## SrBi2PdO6 [#146]
r2SCAN results
remark: elastically unstable
elastic constant C11: 104 GPa
elastic constant C12: 165 GPa
elastic constant C13: 66.2 GPa
elastic constant C33: 97.2 GPa
elastic constant C44: 14.3 GPa
elastic constant C14: -27.8 GPa